Simulation summary

r2SCAN predicts that Sc on Hf's site next to interstitial H in HfO2 [Pca21] (charge 0, C1 symmetry, local vibrational mode: the 2nd highest of 3, a bend or wag of H across its bond to O) has a mode kinetic energy fraction on the defect H of 0.89 and a fractional contribution to the kinetic energy of the mode from one oxygen atom located 0.97 Å from the defect hydrogen of 0.04.
r2SCAN gives the Si–Mg complex (Si_Ga–Mg_Ga) in GaAs (gallium arsenide) (charge 0, Cs symmetry, local vibrational mode: the 5th highest of 6, mainly a stretch of As-Mg) a mode kinetic energy fraction on the defect Mg of 0.74, a fractional contribution to the kinetic energy of the mode from one arsenic atom located 2.53 Å from the defect magnesium of 0.15, a fraction of the mode's kinetic energy on an As atom 2.52 Å from the defect's Mg (larger fraction of 2 such atoms) of 0.04, a fraction of the mode's kinetic energy on an As atom 2.52 Å from the defect's Mg (smaller fraction of 2 such atoms) of 0.04 and an angle of the mode eigenvector to a ⟨111⟩ axis at the defect's magnesium atom of 20 degrees.
r2SCAN gives the P–Ga complex (P_Ge–Ga_Si) in zinc blende Si0.5Ge0.5 [F-43m] (an ordered alloy, charge 0, C3v symmetry, local vibrational mode: the highest of 4, 2-fold degenerate) a mode kinetic energy fraction on the defect P of 0.32, a squared amplitude of the normalized mass-weighted eigenvector on a Si atom 2.33 Å from the defect P, largest of 3 such values of 0.15, a fraction of the mode's kinetic energy on a Si atom 2.33 Å from the defect's P atom (2nd largest fraction among 3 such atoms) of 0.15 and a 3rd largest fractional contribution to the mode kinetic energy among the 3 Si neighbors 2.33 Å away from the P of the defect of 0.14.
r2SCAN gives Ge on La's site next to Si on La's site in hexagonal La2O3 [P-3m1] (charge 0, C1 but nearly Cs symmetry, local vibrational mode: the 4th highest of 4 found about its light atoms) a fraction of the mode's kinetic energy on an O atom 1.67 Å from the defect's Si (larger fraction of 2 such atoms) of 0.38, a fraction of the mode's kinetic energy on an O atom 1.67 Å from the defect's Si (smaller fraction of 2 such atoms) of 0.33, a mode kinetic energy fraction on the defect Si of 0.18 and a fractional contribution to the kinetic energy of the mode from one oxygen atom located 1.64 Å from the defect silicon of 0.10.
r2SCAN gives the Si–N complex (Si_Al–N_O) in rhombohedral lanthanum aluminate [R-3c] (charge +4, C1 symmetry, local vibrational mode: the 2nd highest of 5 found about its light atoms) a mode kinetic energy fraction on the defect Si of 0.37, a proportion of the vibrational mode's kinetic energy carried by an O neighbour 1.60 Å away from the Si of the defect (greatest share of 3 such neighbours) of 0.26, a kinetic energy distribution (KED) fraction for the 2nd most contributing of 3 O atoms located 1.60 Å from the defect Si of 0.24, a mode kinetic energy fraction on O at 1.60 Å from the defect Si atom (3rd highest value among 3 such neighbors) of 0.10 and a polar angle θ of the displacement relative to c (defect Si) of 75 degrees.
r2SCAN predicts that the vacancy–Be complex (v_Sb–Be_Ga) in GaSb (gallium antimonide) (charge +2, C3v symmetry, local vibrational mode: the 2nd highest of 2) has a mode kinetic energy fraction on the defect Be of 0.91 and an angle of the mode eigenvector to a ⟨111⟩ axis at the defect's beryllium atom of 0 degrees.
r2SCAN gives Mg on Si's site next to a vacancy of C in 4H-SiC [P63mc] (4H polytype, charge -2, Cs symmetry, local vibrational mode: the highest of 3, mostly of atoms other than the defect's Mg, in a phonon gap) a squared amplitude of the normalised mass-weighted eigenvector on a C atom 2.10 Å from the defect Mg, larger of 2 such values of 0.25, a fraction of the mode's kinetic energy on a C atom 2.10 Å from the defect's Mg atom (smaller fraction of 2 such atoms) of 0.17 and a mode KE fraction on one C (2.16 Å from defect Mg) of 0.09.
r2SCAN predicts that the H–Sn complex (H_i–Sn_In) in InP (indium phosphide) (charge 0, C3v symmetry, local vibrational mode: the 3rd highest of 4, mostly of atoms other than the defect's H, 2-fold degenerate) (remark: may lie within the host's longitudinal optical band) has a mode KE fraction on one P (1.44 Å from defect H) of 0.53, a fraction of the mode's kinetic energy on a nearby P atom (larger contribution of 2 such atoms) of 0.07 and a normalised kinetic energy distribution (KED) weight of the P atom contributing less to the mode out of 2 nearby of 0.07.
r2SCAN gives B on Al's site next to interstitial N in wurtzite AlN [P63mc] (charge +3, Cs symmetry, local vibrational mode: the 2nd highest of 5) (remark: the structure may be metastable in r2SCAN) a mode kinetic energy fraction on the defect B of 0.66, a fraction of the mode's kinetic energy on an N atom 1.45 Å from the defect's B (larger fraction of 2 such atoms) of 0.16, a fraction of the mode's kinetic energy on an N atom 1.45 Å from the defect's B (smaller fraction of 2 such atoms) of 0.16 and a polar angle θ of the displacement relative to c (defect B) of 89 degrees.
r2SCAN predicts that Si on Hf's site next to Si on Hf's site in HfSiO4 [I41/amd] (charge +3, C1 symmetry, local vibrational mode: the 4th highest of 4 found about its light atoms, in a phonon gap) (remark: further local modes may be missing; may lie within the host's longitudinal optical band) has a fractional contribution to the kinetic energy of the mode from one oxygen atom located 1.68 Å from the defect silicon of 0.02 and a vibration angle from the c-axis for one of the two defect Si atoms of 43 degrees.
r2SCAN gives the Si–Cu complex (Si_Zn–Cu_Zn) in ZnO (zinc oxide) (charge +1, C1 symmetry, local vibrational mode: the 2nd highest of 6) a mode kinetic energy fraction on the defect Si of 0.44, a proportion of the vibrational mode's kinetic energy carried by an O neighbour 1.67 Å away from the Si of the defect (greatest share of 3 such neighbours) of 0.35, a kinetic energy distribution (KED) fraction for the 2nd most contributing of 3 O atoms located 1.67 Å from the defect Si of 0.15, a mode kinetic energy fraction on O at 1.67 Å from the defect Si atom (3rd highest value among 3 such neighbors) of 0.03 and a polar angle θ of the displacement relative to c (defect Si) of 71 degrees.
r2SCAN gives B on C's site next to interstitial C in C [Fd-3m] (charge 0, C1 but nearly Cs symmetry, local vibrational mode: the 2nd highest of 2, mainly a stretch of C-C) a fraction of the mode's kinetic energy on one C atom 1.35 Å from the defect C atom of 0.50, a fraction of the mode's kinetic energy on one C atom 1.25 Å from the defect C atom of 0.22, a mode kinetic energy fraction on the defect C of 0.21 and an angle of the mode eigenvector to a ⟨110⟩ axis at the defect's carbon atom of 14 degrees.